{"formula": "In6MoO12", "sg": "R-3", "xc": "DD-r²SCANH with spin-orbit coupling", "DD-r²SCANH direct–fundamental gap difference Eg,dir − Eg [eV]": 0.05}
{"formula": "chalcopyrite CaGeN2", "xc": "DD-r²SCANH with spin-orbit coupling", "DD-r²SCANH direct–fundamental gap difference Eg,dir − Eg [eV]": 0.00}
{"formula": "Ruddlesden-Popper Ba2ZrO4", "xc": "DD-r²SCANH with spin-orbit coupling", "DD-r²SCANH direct–fundamental gap difference Eg,dir − Eg [eV]": 0.16}
{"formula": "Cu2CdSiSe3S", "sg": "Cm", "xc": "DD-r²SCANH with spin-orbit coupling", "DD-r²SCANH direct–fundamental gap difference Eg,dir − Eg [eV]": 0.00}
{"formula": "Na3SbSe3", "sg": "P213", "xc": "DD-r²SCANH with spin-orbit coupling", "DD-r²SCANH direct–fundamental gap difference Eg,dir − Eg [eV]": 0.07}
{"formula": "BaPb3O4", "sg": "P-3m1", "xc": "DD-r²SCANH with spin-orbit coupling", "DD-r²SCANH direct–fundamental gap difference Eg,dir − Eg [eV]": 0.30}
{"formula": "LiSi3P3", "sg": "Pbam", "xc": "DD-r²SCANH", "DD-r²SCANH direct–fundamental gap difference Eg,dir − Eg [eV]": 0.00}
{"formula": "InB3O6", "sg": "P63mc", "xc": "DD-r²SCANH with spin-orbit coupling", "DD-r²SCANH direct–fundamental gap difference Eg,dir − Eg [eV]": 0.12}
{"formula": "Ba7W4O19", "sg": "C2/m", "xc": "DD-r²SCANH with spin-orbit coupling", "DD-r²SCANH direct–fundamental gap difference Eg,dir − Eg [eV]": 0.08}
{"formula": "Ag2SiO3", "sg": "P212121", "xc": "DD-r²SCANH with spin-orbit coupling", "DD-r²SCANH direct–fundamental gap difference Eg,dir − Eg [eV]": 0.00}
{"formula": "MgZn3O4", "sg": "Cm", "xc": "DD-r²SCANH with spin-orbit coupling", "DD-r²SCANH direct–fundamental gap difference Eg,dir − Eg [eV]": 0.00}
{"formula": "Na2ZnSi2O6", "sg": "Fdd2", "xc": "DD-r²SCANH with spin-orbit coupling", "DD-r²SCANH direct–fundamental gap difference Eg,dir − Eg [eV]": 0.03}
{"formula": "CdZn4Se5", "sg": "I-4", "xc": "DD-r²SCANH with spin-orbit coupling", "DD-r²SCANH direct–fundamental gap difference Eg,dir − Eg [eV]": 0.00}
{"formula": "GeSi2O6", "sg": "C2", "xc": "DD-r²SCANH with spin-orbit coupling", "DD-r²SCANH direct–fundamental gap difference Eg,dir − Eg [eV]": 0.18}
{"formula": "K2Sn2Se5", "sg": "C2/c", "xc": "DD-r²SCANH with spin-orbit coupling", "DD-r²SCANH direct–fundamental gap difference Eg,dir − Eg [eV]": 0.13}
{"formula": "AgMgGaSe3", "sg": "C2221", "xc": "DD-r²SCANH with spin-orbit coupling", "DD-r²SCANH direct–fundamental gap difference Eg,dir − Eg [eV]": 0.01}
{"formula": "WMo3Se8", "sg": "P-6m2", "xc": "DD-r²SCANH with spin-orbit coupling", "DD-r²SCANH direct–fundamental gap difference Eg,dir − Eg [eV]": 0.10}
{"formula": "kesterite Ag2ZnSiS4", "xc": "DD-r²SCANH with spin-orbit coupling", "DD-r²SCANH direct–fundamental gap difference Eg,dir − Eg [eV]": 0.16}
{"formula": "CaCdHf2O6", "sg": "R3", "xc": "DD-r²SCANH with spin-orbit coupling", "DD-r²SCANH direct–fundamental gap difference Eg,dir − Eg [eV]": 0.11}
{"formula": "Zn5TeSe4", "sg": "I-4m2", "xc": "DD-r²SCANH with spin-orbit coupling", "DD-r²SCANH direct–fundamental gap difference Eg,dir − Eg [eV]": 0.00}
{"formula": "TmCuW2O8", "sg": "P2/c", "xc": "DD-r²SCANH", "remark": "4f levels left out", "DD-r²SCANH direct–fundamental gap difference Eg,dir − Eg [eV]": 0.18}
{"formula": "cation-ordered wurtzite Zn3WN4", "xc": "DD-r²SCANH with spin-orbit coupling", "DD-r²SCANH direct–fundamental gap difference Eg,dir − Eg [eV]": 0.15}
{"formula": "zinc-blende BeS", "sg": "F-43m", "xc": "DD-r²SCANH", "DD-r²SCANH direct–fundamental gap difference Eg,dir − Eg [eV]": 2.80}
{"formula": "Al2SbAs", "sg": "I-42d", "xc": "DD-r²SCANH with spin-orbit coupling", "DD-r²SCANH direct–fundamental gap difference Eg,dir − Eg [eV]": 0.00}
{"formula": "HgCd3S4", "sg": "P-43m", "xc": "DD-r²SCANH with spin-orbit coupling", "DD-r²SCANH direct–fundamental gap difference Eg,dir − Eg [eV]": 0.00}
{"formula": "MgIn2Te4", "sg": "I-4", "xc": "DD-r²SCANH with spin-orbit coupling", "DD-r²SCANH direct–fundamental gap difference Eg,dir − Eg [eV]": 0.00}
{"formula": "Ca3Al2P4", "sg": "C2/c", "xc": "DD-r²SCANH", "DD-r²SCANH direct–fundamental gap difference Eg,dir − Eg [eV]": 0.00}
{"formula": "NaTa3O8", "sg": "C2/c", "xc": "DD-r²SCANH with spin-orbit coupling", "DD-r²SCANH direct–fundamental gap difference Eg,dir − Eg [eV]": 0.11}
{"formula": "BaZnO2", "sg": "P3121", "xc": "DD-r²SCANH with spin-orbit coupling", "DD-r²SCANH direct–fundamental gap difference Eg,dir − Eg [eV]": 0.02}
{"formula": "Rb3Nb(O2)4", "sg": "I-42m", "xc": "DD-r²SCANH with spin-orbit coupling", "DD-r²SCANH direct–fundamental gap difference Eg,dir − Eg [eV]": 0.17}
{"formula": "SiC6As2H18Cl4", "sg": "P21/c", "xc": "DD-r²SCANH with spin-orbit coupling", "DD-r²SCANH direct–fundamental gap difference Eg,dir − Eg [eV]": 0.09}
{"formula": "Cs2CaH4", "sg": "I4/mmm", "xc": "DD-r²SCANH with spin-orbit coupling", "DD-r²SCANH direct–fundamental gap difference Eg,dir − Eg [eV]": 0.03}